DFT results

## In-Ga-Zn oxide (amorphous, 2:1:3 metal atomic ratio), O atom (bonded to 2 In, 1 Ga and 1 Zn; to 3 In and 1 Zn without the defect; 2.48 Å from the defect) at interstitial H (charge -1; as a hydroxyl; nearest metals Zn at 2.5 Å, In at 2.7 Å, Zn at 2.7 Å, Zn at 2.8 Å and In at 3.1 Å)
HSE06 on r²SCAN geometries results
remark: such values missed their lab check; a learned potential made the glass; metals trap two of the electrons, and in HSE06 such forms are almost never as stable as charge +1; includes a lasting rearrangement of the glass
¹⁷O C_Q: -1.66 MHz

## am-InGaZnO4, O atom (bonded to 2 Ga and 1 Zn; 3.70 Å from the defect) at an O vacancy with one H 2.7 Å away (charge -1; as H on metal; the missing O was bonded to 1 In and 2 Zn; the metals nearest to the vacant site are Zn at 1.2 Å, Zn at 1.8 Å, In at 2.3 Å, Ga at 2.9 Å and Ga at 2.9 Å)
HSE06 on r²SCAN geometries results
remark: such values missed their lab check; a learned potential made the glass; metals trap two of the electrons, and in HSE06 such forms are almost never as stable as charge +1
¹⁷O C_Q: 6.39 MHz

## non-crystalline Ga-Zn oxide of metal composition Ga:Zn = 1:1, O atom (neighbours Ga at 1.89 Å (which has 4 O), Ga at 1.90 Å (4 O), Ga at 1.99 Å (4 O), Zn at 2.48 Å (4 O); 2.62 Å from the defect) at an O vacancy (charge +2; the missing O was bonded to 1 Ga and 3 Zn; nearest metals Ga at 2.2 Å, Zn at 2.7 Å, Zn at 2.8 Å, Zn at 2.8 Å and Zn at 3.1 Å)
r2SCAN meta-GGA results
remark: such values missed their lab check; a learned potential made the glass; includes a lasting rearrangement of the glass
¹⁷O C_Q: 3.12 MHz
η (EFG): 0.37

## In-Ga-Zn oxide (amorphous, 1:1:2 metal atomic ratio), O atom (bonded to 2 In and 1 Ga; 2.57 Å from the defect) at an O vacancy holding one H (charge -1; as H on metal; the missing O was bonded to 1 In, 1 Ga and 2 Zn; nearest metals In at 1.7 Å, Zn at 2.1 Å, Zn at 2.2 Å, Ga at 2.6 Å and Ga at 3.5 Å)
r2SCAN meta-GGA results
remark: such values missed their lab check; a learned potential made the glass; metals trap two of the electrons, and in HSE06 such forms are almost never as stable as charge +1
¹⁷O C_Q: -5.18 MHz
η (EFG): 0.54